Calculated properties

Compound, Space group, Functional, Theoretical lowest direct band-gap energy E_dir [eV]
Cd₂Zn₂SeTe₃, Pmm2, TPSSh, 1.465